DFT results

monoclinic Sc6Mn3Ni6RuGa2(1 1 2) surface [C2/m, monoclinic]
functional: r²SCAN
surface formation energy: 1.85 J m⁻²

triclinic NO2(0 1 1) surface [P1, triclinic]
functional: r2SCAN+rVV10
surface formation energy: 0.16 J m⁻²

R8 Ge(01-12) surface
functional: r²SCAN
surface formation energy: 0.80 J m⁻²
experimental value: Ge (Fd-3m): surface energy 1.06 J/m² ({111} implied)

rhombohedral Zn2AuInO4(11-20) surface [R3m, rhombohedral]
functional: r²SCAN
surface formation energy: 1.08 J m⁻²

hexagonal Ti3Fe3GaGe2(11-21) surface [P-62m, hexagonal]
functional: r²SCAN
surface formation energy: 1.89 J m⁻²

Li3AsO4 [Pmn21], (120) surface
functional: r²SCAN
surface formation energy: 0.57 J m⁻²

cubic Ta6IrAu(2 1 0) surface [Pm-3, cubic]
functional: r²SCAN
surface formation energy: 2.86 J m⁻²

orthorhombic HfPtCu(0 0 1) surface [Cmcm, orthorhombic]
functional: r²SCAN
surface formation energy: 1.97 J m⁻²

monoclinic Cu4Ti3O8(1 4 -1) surface [P2/c, monoclinic]
functional: r²SCAN
surface formation energy: 0.82 J m⁻²

orthorhombic Mg3Ni2Mn3O8(0 2 1) surface [C222, orthorhombic]
functional: r2SCAN+U
surface formation energy: 1.32 J m⁻²

Mn2IrPt [Cmmm], (110) surface
functional: r²SCAN
surface formation energy: 2.05 J m⁻²

Rb2CdOF2 [Immm], (110) surface
functional: r²SCAN
surface formation energy: 0.27 J m⁻²

MnFe2PtB2 [I41md], (118) surface
functional: r²SCAN
surface formation energy: 2.13 J m⁻²

monoclinic BNO4(1 0 2) surface [P21, monoclinic]
functional: r2SCAN+rVV10
surface formation energy: 0.14 J m⁻²

nickeline (NiAs) [P63/mmc], (11-24) surface, no spin
functional: r²SCAN
surface formation energy: 1.03 J m⁻²

TaRhCu [Cmcm], (010) surface
functional: r²SCAN
surface formation energy: 2.14 J m⁻²

cubic Ni2FeGa(3 3 1) surface [Fm-3m, cubic]
functional: r²SCAN
surface formation energy: 1.89 J m⁻²

Ni2FeSbO6 [R3], (10-14) surface
functional: r2SCAN+U
remark: may be polar
surface formation energy: 1.53 J m⁻²

monoclinic NaCr2Tc4O5F13(1 0 0) surface [C2, monoclinic]
functional: r2SCAN+U
remark: may be polar
surface formation energy: 0.93 J m⁻²

TiW4SiB2 [I4/mcm], (111) surface
functional: r²SCAN
surface formation energy: 3.21 J m⁻²

cubic LiHfNiAl(2 1 0) surface [F-43m, cubic], spin-unpolarized
functional: r²SCAN
surface formation energy: 2.05 J m⁻²

BeSeO4 [I-4], (100) surface
functional: r²SCAN
surface formation energy: 0.51 J m⁻²

orthorhombic Sc2Te3(0 1 3) surface [Fddd, orthorhombic]
functional: r²SCAN
surface formation energy: 0.38 J m⁻²

monoclinic Bi5Fe7O18(0 0 1) surface [C2, monoclinic]
functional: r²SCAN
surface formation energy: 0.62 J m⁻²

tetragonal Nb4V12BeB9(1 0 2) surface [P4/mcc, tetragonal]
functional: r²SCAN
surface formation energy: 3.27 J m⁻²

MnF2 [Pbcn], (021) surface
functional: r2SCAN+U
surface formation energy: 0.64 J m⁻²

rhombohedral V3ZnN(0001) surface [R-3m, rhombohedral]
functional: r²SCAN
surface formation energy: 2.24 J m⁻²

hexagonal Sc4Co3B4(10-11) surface [P6/mmm, hexagonal]
functional: r²SCAN
surface formation energy: 1.80 J m⁻²

orthorhombic Li2CdSnGe(0 1 1) surface [Imma, orthorhombic]
functional: r²SCAN
surface formation energy: 0.44 J m⁻²

Y2HfH7 [P-3m1], (01-11) surface
functional: r²SCAN
surface formation energy: 0.88 J m⁻²

VRh [I41/amd], (111) surface
functional: r²SCAN
surface formation energy: 2.45 J m⁻²

tetragonal Ta4CrSi3(1 0 3) surface [I4/mcm, tetragonal]
functional: r²SCAN
surface formation energy: 2.85 J m⁻²